Calculated properties

crystal	space group	theory	minimum optical phonon frequency ω_min at the Γ point (imaginary modes negative) [1/cm]
Hf2WNi	P4/mmm	SevenNet-l3i5 (machine-learned potential)	78.23